Simulation summary

SiHCl(ads) on the mixed Mo–Si termination of tetragonal MoSi₂(110) by rev-vdW-DF2 (remark: some starts fell apart, so it may be short-lived) => nearest-neighbour distance from adsorbate Si to surface Si 2.27 Å, smallest bond length between Si of the adsorbate and Mo of the surface 2.60 Å, smallest bond length between H of the adsorbate and Mo of the surface 1.84 Å, Si–H bond length in the adsorbate 1.79 Å, Si–Cl bond length in the adsorbate 2.07 Å
SiCl₃ on Si-terminated C54 TiSi₂(111) with 8.8 preadsorbed Si atoms per nm², surface cell area 1.36 nm² by rev-vdW-DF2 => nearest-neighbour distance from adsorbate Si to surface Si 2.32 Å, Cl–Si bond length in the adsorbate 2.06 Å